With r2SCAN+rVV10, we obtain for a neutral Be atom on In's site in clean InN(0001)-2×2 with In adatoms (1.30 nm² cell) (remark: includes a rearrangement of the surface; the polar slab has an unscreened field; the reference's carrier lies at the surface, so it depends on that one's depth) a mean length of the Be atom's bonds to the host (in an adatom's place) of 2.16 Å. Calculations on a neutral Be atom on Ga's site in H/GaN(0001̄) (θ(H) = 3/4, in-plane cell area 1.05 nm²) with r2SCAN+rVV10 (remark: the polar slab has an unscreened field) yield a mean length of the Be atom's bonds to the host (in the second atomic layer) of 1.78 Å, a mean length of the Be atom's bonds to the host (in the fourth atomic layer) of 1.82 Å and a mean length of the Be atom's bonds to the host (in the sixth atomic layer) of 1.82 Å.